Relaxed structures from a DFT study of Zn2SnO4 (P4122) with Ta on 12.5% of the Sn sites (1.5×10²¹ cm⁻³); periodic array of neutral dopants, at the undoped r2SCAN lattice

They can include metastable forms, forms that only their symmetry keeps from distorting, and reference structures, such as a clean host or a free molecule. Many lattices were held, and may come from another functional.

A doped cell (32 O, 7 Sn, 1 Ta and 16 Zn atoms), relaxed in r2SCAN on the undoped crystal's lattice:
56
Lattice="6.133 6.133 0 -6.133 6.133 0 0 6.133 8.6148" pbc="T T T"
Zn -0.016 1.404 0.006
O -4.498 6.208 0.017
Ta -3.069 7.488 0
Sn 3.066 7.547 0
O -1.578 2.929 0.075
O 4.585 6.186 0.06
O -1.635 9.029 0.077
Zn 1.561 4.566 1.067
Zn 1.564 10.654 1.119
O -2.984 7.729 1.988
O -0.055 1.568 2.078
O -0.094 7.689 2.068
O 3.197 7.718 2.071
Sn -1.443 9.218 2.147
Sn -1.435 3.069 2.152
O -2.904 4.596 2.232
O -0.057 4.572 2.192
Zn -1.35 6.127 2.202
O -2.929 10.696 2.227
O -0.055 10.703 2.208
Zn -1.379 12.275 2.159
Zn -4.602 7.693 3.244
Zn 1.544 7.696 3.217
O -1.585 9.333 4.22
O 4.561 9.345 4.229
Zn -0.002 4.734 4.309
O -1.557 6.086 4.261
Sn -3.073 10.845 4.301
Sn 3.067 10.844 4.315
Zn -0.003 10.884 4.307
O -1.564 12.214 4.252
O 1.551 6.087 4.355
O -4.566 9.344 4.387
O 1.579 9.332 4.396
O 1.558 12.214 4.365
Zn -1.549 7.696 5.398
Zn -1.534 13.828 5.371
Zn 1.345 6.128 6.416
O -6.08 10.705 6.424
O -3.234 10.728 6.384
O 0.049 10.704 6.407
O 2.924 10.695 6.389
O 0.088 7.689 6.547
Sn 1.436 9.219 6.47
Zn 1.373 12.275 6.458
O 0.05 13.833 6.539
O 2.932 13.85 6.544
Sn 1.431 15.334 6.464
O 2.978 7.73 6.627
Zn -1.57 10.654 7.496
Zn 4.568 10.699 7.549
O 1.628 9.029 8.538
O 1.574 15.194 8.541
O -1.641 12.341 8.599
O 1.546 12.319 8.556
Zn 0.014 13.671 8.614
